We ran binary-encounter-Bethe (BEB) theory on G0W0 levels//ωB97X-D3(BJ) on gaseous NbPhCl4 (name: tetrachloro(phenyl)niobium) (remark: not checked against measurements) and found that its electron-impact ionization rate coefficient (Maxwellian electrons, kT = 2 eV) is 8.1e-16 m³/s, its electron-impact ionization rate coefficient (Maxwellian electrons, kT = 3 eV) is 6.9e-15 m³/s, its electron-impact ionization rate coefficient (Maxwellian electrons, kT = 5 eV) is 4.5e-14 m³/s and its electron-impact ionization rate coefficient (Maxwellian electrons, kT = 10 eV) is 2.3e-13 m³/s.
When a single Zn adatom at an A step (with a square microfacet) of Rh(111) is calculated with transition-state theory on r2SCAN+rVV10 with PBEsol's prefactor (remark: this method missed its lab check on barriers; the slab's magnetism may be an artefact; only a scale, as the barrier is under 3 kT), the rate per path of hopping on the terrace (250 °C) is 1.7e+11 s⁻¹ and the rate per path of hopping on the terrace (400 °C) is 2.9e+11 s⁻¹.
We ran r2SCAN+rVV10 on the reaction CCl4(g) → CCl3* + Cl* (dissociative adsorption) at the two atoms of one dimer (bare As and bare As) on clean GaAs(001)-c(4×4)β (the dimer is the middle one of its block, 1.28 nm² cell) (remark: its electronic state is in doubt; the saddle may be that of another motion) and found that its zero-point correction to the activation barrier (from the adsorbed state) is -0.02 eV and its zero-point correction to the transition-state energy (relative to the separated reactants) is -0.01 eV.
When hexafluoroacetylacetone (enol) adsorbed on Si(110), with one H on each top Si atom (coverage 0.80 per nm², reacted: C5H3O2F6 (with H from the surface, on Si)) is calculated with RPBE-D3//r2SCAN+rVV10 (remark: not checked against measurements; other products may be lower), the reactive adsorption energy from the gas (negative if exothermic) is -1.09 eV.
When an isolated Si atom on free-standing pristine single-layer 1H-WSe₂ (at the point of landing) is calculated with r2SCAN+rVV10, the harmonic wavenumber of the guest with the sheet held still (highest mode) is 247 cm-1.
When an O atom (bonded to 2 In and 1 Ga; 2.51 Å from the defect) at an O vacancy holding two H (charge +2; as one H on metal and a hydroxyl; the missing O was bonded to 1 In and 2 Ga; nearest metals Ga at 1.9 Å, In at 2.2 Å, Ga at 2.5 Å, Ga at 2.8 Å and Ga at 3.6 Å) in amorphous In-Ga oxide (In:Ga = 1:2) is calculated with r²SCAN (remark: such values missed their lab check; a learned potential made the glass), the quadrupole coupling C_Q of ¹⁷O is -3.72 MHz and the field-gradient asymmetry η is 0.53.
We ran ωB97M-V/SMD//B3LYP-D4 on the transition state in the aqueous cleavage of the Zr-N bond of Zr(OH)3-NH2 (a cluster model of the oxidised surface of a nitride of Zr) by acid hydrolysis with H3O⁺ (3 further explicit waters, etchant at 1 mol/L, hydrolysis; at this point: Zr-N breaks and H transfer) and found that its Zr-N Wiberg bond order (bond to the leaving group) is 0.12, its intrinsic atomic orbital charge on the central Zr is 1.73 e and its intrinsic atomic orbital charge on the leaving N is -0.84 e.
When F on O's site in amorphous In-Ga-Zn oxide (In:Ga:Zn = 1:3:6) (at an O site originally bonded to Ga at 1.85 Å, Zn at 1.96 Å, Zn at 2.05 Å, In at 2.63 Å) is calculated with r²SCAN (remark: a learned potential made the glass; not checked against measurements; one site in one model), the Fermi level, counted upwards from the conduction band minimum, at which the ion takes two electrons and parts into a neutral O vacancy and a distant ion (charge +1) is 0.58 eV.
When gaseous LaCl2(NHtBu)⁺ (doublet, rearranged, cation of: (tert-butylamido)dichlorolanthanum) is calculated with ωB97X-D3(BJ), the zero-point energy is 3.791 eV.
We ran r²SCAN on the Mg_B-C_N associate in boron nitride (space group F4̄3m) (charge-state-specific ground-state geometry) (remark: not checked against measurements) and found that its relaxation volume (charge +1, Fermi level at the valence band top) is 11.8 Å³, its relaxation volume (charge +1, Fermi level at the conduction band bottom) is 12.4 Å³, its slope of the formation energy with tensile biaxial strain in the (001) plane (charge +1, Fermi level at the valence band top, minimum over orientations) is -542 meV/%, its slope of the formation energy with tensile biaxial strain in the (001) plane (charge +1, Fermi level at the valence band top, maximum over orientations) is -281 meV/%, its slope of the formation energy with tensile strain under uniaxial stress along [110] (charge +1, Fermi level at the valence band top, minimum over orientations) is -307 meV/% and its slope of the formation energy with tensile strain under uniaxial stress along [110] (charge +1, Fermi level at the valence band top, maximum over orientations) is -92 meV/%.
When the reaction Ga-O + NH3 → Ga-NH2 + H-O of one molecule with one Ga-O bond in Ga₂O₃ (amorphous) (scission of a representative 2.01 Å bond, with 6 O around the attacked gallium and 3 Ga around the leaving oxygen, whose other bonds lie 112° and 136° from it) is calculated with transition-state theory on r2SCAN+rVV10 (remark: not checked against measurements; a learned potential made the glass; other bonds change too; the search is unsure in glasses with a metal; rough, as the saddle's unstable mode wasn't resolved; includes a lasting rearrangement of the glass; a higher saddle may lie on the way; no tunnelling or back reaction), the log10 of the rate per bond in s⁻¹ (in equilibrium with the gas at 1 bar, 400 °C) is -11.8 and the log10 of the rate per bond in s⁻¹ (in equilibrium with the gas at 1 bar, 900 °C) is -5.0.
When a missing C atom near the SiO₂/4H-SiC(11̄00) interface (in 4H-SiC, 1.2 Å from interface 2, site coordinated by 4 Si) is calculated with HSE (remark: one site in one model; a metastable level; not converged with the cell's size; this method missed its lab check; includes rebonding), the vertical level above valence band of 4H-SiC (charge +2 to +1) is 2.43 eV, the relaxation energy after the vertical transition (charge +2 to +1) is 1.04 eV, the vertical level above valence band of 4H-SiC (charge +1 to +2) is -0.11 eV, the relaxation energy after the vertical transition (charge +1 to +2) is 1.50 eV and the mass-weighted displacement ΔQ between the charge states (+2/+1) is 8.7 amu^½ Å.
We ran r2SCAN+rVV10 on vacancy-compensated Hf-doped AlN in the layered hexagonal phase, kept flat, with 6.25% Hf and 2.08% vacancies per cation site (epitaxially strained to the (0001) plane of the wurtzite phase at +1% biaxial strain, single Al₄₄Hf₃N₄₈ SQS) (remark: not checked against measurements) and found that its lattice constant a is 3.170 Å and its lattice constant c is 4.427 Å.
We ran HISS + transition-state theory with a kT/h prefactor on O-vacancy defect near the interface of an amorphous Al₂O₃ film on amorphous SiO₂ (5.2 Å into the amorphous Al2O3 from interface 1, total charge 0, reaction: among the atoms of the O vacancy + H2, a step that breaks Al-O, Al-H, Al-H, Al-O, Al-H and Al-O and forms Al-O, Al-O, Al-O and Al-H) (remark: one path at one site in one model; a more direct path may be much lower; not checked against measurements) and found that its log10 of the zero-point-corrected forward rate per second (at 125 °C) is 6.7 and its log10 of the zero-point-corrected forward rate per second (at 400 °C) is 9.4.
We ran r²SCAN on wurtzite ZnO with yttrium substituted on 4.17% of cation sites and a compensating cation-vacancy concentration of 2.08% of cation sites (stress-free, single Zn₄₅Y₂O₄₈ special quasirandom structure, lowest-barrier path found without constraints for polarization reversal in 48 formula units) (remark: not checked against measurements) and found that its switching barrier is 51.1 meV per formula unit.
We ran r2SCAN with a full core hole on an O atom (neighbours Ga at 1.82 Å (which has 4 O), Zn at 1.89 Å (4 O), Zn at 1.96 Å (4 O)) in amorphous gallium-zinc oxide (1:1 Ga:Zn) (defect-free, melt-quenched sample 4, broadened by 1 eV, energy scale aligned to the experimental peak of ZnO) (remark: such values missed their lab check; a learned potential made the glass) and found that its onset of the O K-edge absorption (where the cross-section reaches 0.25 Mb) is 532.39 eV, its centroid of the O K-edge absorption (over 528 to 548 eV) is 538.64 eV, its peak energy of the O K-edge absorption (1st of 4 peaks) is 534.0 eV, its peak energy of the O K-edge absorption (2nd of 4 peaks) is 537.5 eV, its peak energy of the O K-edge absorption (3rd of 4 peaks) is 541.2 eV and its peak energy of the O K-edge absorption (4th of 4 peaks) is 544.4 eV.